alpha-quartz O₂Si, zirconium–fluorine complex (ZrSi–FO) by HSE06 (remark: shallow levels aren't counted) -> highest charge state in which the defect is stable 1 e, q_min (most negative stable charge) -1 e
wurtzite ZnO [P63mc], Cu on Zn's site next to a vacancy of Zn by HSE06 (remark: shallow levels aren't counted) -> highest charge state in which the defect is stable 1 e, q_min (most negative stable charge) -2 e
monoclinic HfO2 [P21/c], Sn on Hf's site next to Sn on Hf's site by HSE06 (remark: shallow levels aren't counted) -> highest charge state in which the defect is stable 1 e
zinc-blende GaSb, vacancy–zinc complex (VSb–ZnGa) by HSE06 (remark: shallow levels aren't counted) -> highest charge state in which the defect is stable 2 e